Computed values

formula & symmetry & method & electron band mass [mₑ] \\
\hline
CsNbO(P2O7) & P21/c & r²SCAN & 7.10 \\
AcScO2Se & P4mm & r²SCAN & 0.76 \\
Cs2CaCl3F & Immm & r2SCAN+rVV10 & 0.44 \\
CsPuNbO$_{6}$ & Imma & r²SCAN & 5.40 \\
CsKPaF$_{6}$ & P-31c & r²SCAN & 0.80 \\
K5NaO3 & C2/m & r²SCAN & 0.43 \\
Zn$_{3}$Si$_{4}$O$_{10}$(OH)$_{2}$ & P-1 & r2SCAN+rVV10 & 0.46 \\
SrPb(CN$_{2}$)Cl$_{2}$ & Cm & r²SCAN & 0.97 \\